First-principles data

ZnS (P3m1) by r²SCAN -> vibrational Helmholtz free energy at 50 K 39 meV atom⁻¹, vibrational Helmholtz free energy at 100 K 36 meV atom⁻¹, vibrational Helmholtz free energy at 200 K 21 meV atom⁻¹, vibrational Helmholtz free energy at 298 K -5 meV atom⁻¹, vibrational Helmholtz free energy at 600 K -125 meV atom⁻¹, vibrational Helmholtz free energy at 1000 K -342 meV atom⁻¹
cubic Dy2O3 by r²SCAN -> vibrational Helmholtz free energy at 50 K 57 meV atom⁻¹, vibrational Helmholtz free energy at 100 K 55 meV atom⁻¹, vibrational Helmholtz free energy at 200 K 44 meV atom⁻¹, vibrational Helmholtz free energy at 298 K 25 meV atom⁻¹, vibrational Helmholtz free energy at 600 K -71 meV atom⁻¹, vibrational Helmholtz free energy at 1000 K -255 meV atom⁻¹
rhombohedral NdOF (R-3m) by r²SCAN -> vibrational Helmholtz free energy at 50 K 51 meV atom⁻¹, vibrational Helmholtz free energy at 100 K 49 meV atom⁻¹, vibrational Helmholtz free energy at 200 K 38 meV atom⁻¹, vibrational Helmholtz free energy at 298 K 18 meV atom⁻¹, vibrational Helmholtz free energy at 600 K -83 meV atom⁻¹, vibrational Helmholtz free energy at 1000 K -274 meV atom⁻¹
Ba4CoRe2O12 (R-3m) by r2SCAN+U -> vibrational Helmholtz free energy at 50 K 58 meV atom⁻¹, vibrational Helmholtz free energy at 100 K 56 meV atom⁻¹, vibrational Helmholtz free energy at 200 K 43 meV atom⁻¹, vibrational Helmholtz free energy at 298 K 23 meV atom⁻¹, vibrational Helmholtz free energy at 600 K -78 meV atom⁻¹, vibrational Helmholtz free energy at 1000 K -268 meV atom⁻¹
spinel CoFe2O4 (Fd-3m) by r2SCAN+U -> vibrational Helmholtz free energy at 50 K 66 meV atom⁻¹, vibrational Helmholtz free energy at 100 K 65 meV atom⁻¹, vibrational Helmholtz free energy at 200 K 57 meV atom⁻¹, vibrational Helmholtz free energy at 298 K 42 meV atom⁻¹, vibrational Helmholtz free energy at 600 K -39 meV atom⁻¹, vibrational Helmholtz free energy at 1000 K -203 meV atom⁻¹
InCl2 (Pnna) by r2SCAN+rVV10 -> vibrational Helmholtz free energy at 50 K 21 meV atom⁻¹, vibrational Helmholtz free energy at 100 K 12 meV atom⁻¹, vibrational Helmholtz free energy at 200 K -20 meV atom⁻¹, vibrational Helmholtz free energy at 298 K -63 meV atom⁻¹, vibrational Helmholtz free energy at 600 K -238 meV atom⁻¹, vibrational Helmholtz free energy at 1000 K -529 meV atom⁻¹
Sr3CuPtO6 (C2/c) by r²SCAN -> vibrational Helmholtz free energy at 50 K 55 meV atom⁻¹, vibrational Helmholtz free energy at 100 K 53 meV atom⁻¹, vibrational Helmholtz free energy at 200 K 42 meV atom⁻¹, vibrational Helmholtz free energy at 298 K 22 meV atom⁻¹, vibrational Helmholtz free energy at 600 K -78 meV atom⁻¹, vibrational Helmholtz free energy at 1000 K -266 meV atom⁻¹
C8H12S2 (Cmce) by r2SCAN+rVV10 -> vibrational Helmholtz free energy at 50 K 226 meV atom⁻¹, vibrational Helmholtz free energy at 100 K 225 meV atom⁻¹, vibrational Helmholtz free energy at 200 K 219 meV atom⁻¹, vibrational Helmholtz free energy at 298 K 211 meV atom⁻¹, vibrational Helmholtz free energy at 600 K 168 meV atom⁻¹, vibrational Helmholtz free energy at 1000 K 76 meV atom⁻¹